Task: estimate the r²SCAN+rVV10 result for a surface N atom (bonded to 3 H and Si; donating an H bond to F, donating an H bond to N; level with the adsorbate-free surface's top heavy atom) beside intact adsorbed WF6 on β-Si3N4(10-10) with 4.5 NH2 and 4.5 NH per nm² (coverage 0.76 per nm²) (remark: a bond of the surface opens).
Answer: shortest N-H bond distance 1.02 Å, d$_{max}$(N–H) 1.07 Å, internuclear distance of the nitrogen-silicon bond 1.83 Å, H···N hydrogen-bond length (as donor) 1.68 Å and H···F hydrogen-bond length (as donor) 1.74 Å